Computed values

clean AlN(10-10), surface Al atom (bonded to 3 N, and to F of the adsorbate; 0.1 Å above the adsorbate-free surface's top heavy atom; one of 2 alike) beside reacted BF3 (split into BF2 (on Al and N) and F (on Al)), areal coverage of 1.08 per square nanometer by r2SCAN+rVV10 (remark: other products may be lower) -> shortest Al-N bond distance 1.87 angstrom, maximum bond distance r<sub>max</sub>(Al–N) 1.97 angstrom, aluminum–fluorine bond distance to the adsorbate 1.66 angstrom